{"compound": "cubic RhAl", "space_group": "Pm-3m, #221", "system": "Co diffusing by the vacancy mechanism, occupying the Al lattice site, associated with a missing Al atom", "method": "optB86b-vdW on r2SCAN geometries", "remark": "not checked against measurements", "E_b(solute–vacancy), with E_b > 0 for attraction [eV]": -0.15}
{"compound": "hexagonal TaN", "space_group": "P-6m2, #187", "system": "Fe diffusing by the vacancy mechanism, occupying the Ta lattice site, associated with a missing Ta atom", "method": "PBEsol on r2SCAN geometries", "remark": "not checked against measurements", "E_b(solute–vacancy), with E_b > 0 for attraction [eV]": 0.27}
{"compound": "cubic ScAl", "space_group": "Pm-3m, #221", "system": "K diffusing by the vacancy mechanism, occupying the Sc lattice site, associated with a missing Sc atom", "method": "optB86b-vdW on r2SCAN geometries", "remark": "not checked against measurements; may not be converged with the cell's size", "E_b(solute–vacancy), with E_b > 0 for attraction [eV]": 0.16}
{"compound": "MoP", "space_group": "P-6m2", "system": "Cd migration by the vacancy mechanism, on Mo's site, paired with a vacancy of Mo", "method": "RPBE on r2SCAN geometries", "remark": "not checked against measurements; a structure wasn't relaxed in its final electronic state", "E_b(solute–vacancy), with E_b > 0 for attraction [eV]": 0.32}
{"compound": "hexagonal Ti3SiC2", "space_group": "P63/mmc, #194", "system": "Li diffusing by the vacancy mechanism, occupying the Si lattice site, associated with a missing Si atom", "method": "PBEsol on r2SCAN geometries", "remark": "not checked against measurements", "E_b(solute–vacancy), with E_b > 0 for attraction [eV]": -0.01}
{"compound": "Mo3Al", "space_group": "Pm-3n", "system": "La migration by the vacancy mechanism, on Mo's site, paired with a vacancy of Mo", "method": "DFT (r2SCAN)", "remark": "not checked against measurements", "E_b(solute–vacancy), with E_b > 0 for attraction [eV]": 3.02}
{"compound": "tetragonal TiAl3", "space_group": "I4/mmm, #139", "system": "Mn diffusing by the vacancy mechanism, initial configuration Mn on Al site plus V(Al), ground-state pair has Mn shifted to the Ti site", "method": "optB86b-vdW on r2SCAN geometries", "remark": "not checked against measurements; a lower, disordered structure isn't counted; the host rearranges differently round the pair and the lone vacancy", "E_b(solute–vacancy), with E_b > 0 for attraction [eV]": 0.24}
{"compound": "orthorhombic Mo2C", "space_group": "Pbcn, #60", "system": "Sc diffusing by the vacancy mechanism, substituting for Mo, with an Mo vacancy partner, cell setting a < c < b", "method": "PBEsol on r2SCAN geometries", "remark": "not checked against measurements", "E_b(solute–vacancy), with E_b > 0 for attraction [eV]": 0.17}
{"compound": "hexagonal NbN", "space_group": "P-6m2, #187", "system": "La diffusing by the vacancy mechanism, occupying the Nb lattice site, associated with a missing Nb atom", "method": "RPBE on r2SCAN geometries", "remark": "not checked against measurements", "E_b(solute–vacancy), with E_b > 0 for attraction [eV]": 1.54}
{"compound": "hexagonal TaSi2", "space_group": "P6222, #180", "system": "Rh diffusing by the vacancy mechanism, occupying the Ta lattice site, associated with a missing Ta atom", "method": "PBEsol on r2SCAN geometries", "remark": "not checked against measurements", "E_b(solute–vacancy), with E_b > 0 for attraction [eV]": 0.25}
{"compound": "cubic NiAl", "space_group": "Pm-3m, #221", "system": "Ir diffusing by the vacancy mechanism, occupying the Ni lattice site, associated with a missing Ni atom", "method": "RPBE on r2SCAN geometries", "remark": "not checked against measurements", "E_b(solute–vacancy), with E_b > 0 for attraction [eV]": 0.07}
{"compound": "MoC", "space_group": "P-6m2", "system": "Si migration by the vacancy mechanism, on Mo's site, paired with a vacancy of Mo", "method": "PBEsol on r2SCAN geometries", "remark": "not checked against measurements", "E_b(solute–vacancy), with E_b > 0 for attraction [eV]": 0.62}